With crystal optics for second-harmonic generation (r²SCAN+rVV10's bands, shifted to HSE06's gap), we obtain for INO₆Rb₂ (Pc) (wavelength: 800) a walk-off of the best phase-matched direction at 800 nm of 1.3 degrees, a birefringence at 800 nm of 0.150 and a shortest phase-matched harmonic of 293 nm.
With crystal optics for second-harmonic generation (r²SCAN+rVV10's bands, shifted to HSE06's gap), we obtain for INO₆Zn (P3) (wavelength: 800) a walk-off of the best phase-matched direction at 800 nm of 7.8 degrees, a birefringence at 800 nm of 0.209 and a shortest phase-matched harmonic of 287 nm.